{"formula": "MnAl2TiO6", "sg": "R3", "case": "+1% biaxial strain in the (0001) plane, other dimensions held", "xc": "HSE06", "remark": "not the ground state", "theoretical E_gap [eV]": 3.40}
{"formula": "HgZn₂S₂Se", "sg": "R3m", "xc": "mBJ", "theoretical E_gap [eV]": 1.26}